* cubic TiRuRhIn intermetallic (F-43m, cubic), (110) surface, 6.6 Å thin film: hybrid DFT (HSE06) density of states N(E) averaged over approximately EF ± 0.2 eV 0.458 states/eV per atom
* monoclinic In₂Al intermetallic (C2/c, monoclinic), (001) surface, 8.9 Å thin film: MGGAC (remark: doubtful) density of states N(E) averaged over approximately EF ± 0.2 eV 0.383 states/eV per atom
* tetragonal CrAl₂ intermetallic (I4₁/amd, tetragonal), (001) surface, 17.3 Å thin film: optB86b-vdW density of states N(E) averaged over approximately EF ± 0.2 eV 0.647 states/eV per atom, degree of spin polarisation around EF 20.03 %, largest single-site spin moment (m_max) 3.137 μ_B
* rhombohedral molybdenum carbide (Mo₄C₃) (R3m, rhombohedral), (11-20) surface, 4.5 Å thin film: DFT (r2SCAN) density of states N(E) averaged over approximately EF ± 0.2 eV 0.490 states/eV per atom
* orthorhombic V₃CrMn intermetallic (Cmcm, orthorhombic): DFT (PBEsol) density of states N(E) averaged over approximately EF ± 0.2 eV 0.638 states/eV per atom, Voigt–Reuss–Hill shear modulus 90.41 GPa, Hill-averaged Young's modulus 241.0 GPa, Voigt-Reuss-Hill Poisson ratio ν_VRH 0.333, speed of sound (longitudinal, polycrystalline) 7.048 km/s, transverse wave speed cT in a polycrystalline solid 3.529 km/s
* CaTaIr (P4/nmm), (101) surface, 3.7 Å film: optPBE-vdW density of states N(E) averaged over approximately EF ± 0.2 eV 1.402 states/eV per atom
* monoclinic scandium tungsten carbide (Sc₂W₂C₃) (C2/m, monoclinic), (001) surface, 10.3 Å thin film: DFT (PBEsol) density of states N(E) averaged over approximately EF ± 0.2 eV 0.618 states/eV per atom
* tetragonal ordered RhIn₀.₂Al₀.₈ (P4/mmm, tetragonal), (110) surface, 8.4 Å thin film: DFT (PBEsol) density of states N(E) averaged over approximately EF ± 0.2 eV 0.461 states/eV per atom
* ScRh4 (I4/m), (110) surface, 12.9 Å film: hybrid DFT (HSE06) density of states N(E) averaged over approximately EF ± 0.2 eV 0.642 states/eV per atom
* tetragonal CaGa₃Al intermetallic (I4mm, tetragonal): r²SCAN+SOC density of states N(E) averaged over approximately EF ± 0.2 eV 0.178 states/eV per atom
* orthorhombic Sc₆Ag₅Sn intermetallic (Immm, orthorhombic), (001) surface, 7.2 Å thin film: DFT (PBEsol) density of states N(E) averaged over approximately EF ± 0.2 eV 1.128 states/eV per atom
* tetragonal MgGa₂ intermetallic (I4/mmm, tetragonal), (110) surface, 4.3 Å thin film: hybrid DFT (HSE06) (remark: doubtful) density of states N(E) averaged over approximately EF ± 0.2 eV 0.430 states/eV per atom